brunogeierite (iron orthogermanate), temperature: 300, grain: 1 by Boltzmann equation in the hybrid HSE06 -> phonon ⟨Γ/ω⟩ at 300 K (HSE06, BTE) 1.88 %, wave-like tunneling fraction of κ_L at 300 K from the Boltzmann transport equation with HSE06 5.30 %